Simulation summary

| crystal | symmetry | functional | mean interband ε″ (800–2500 nm) |
|---|---|---|---|
| CuPd3La2 | No. 25 | r²SCAN | 25 |
| Ru2LaSrSi2 | No. 99 | r²SCAN | 18 |
| AlInZr4 | No. 12 | r²SCAN | 39 |
| Ti2CS | No. 194 | r²SCAN | 37 |
| Ru2BaSb2 | No. 139 | r²SCAN+rVV10 | 19 |
| Rh5Ca2SiB2 | No. 127 | r²SCAN | 26 |
| Mo5Sb4 | No. 87 | r²SCAN | 30 |
| Al8NbZr3 | No. 160 | r²SCAN | 35 |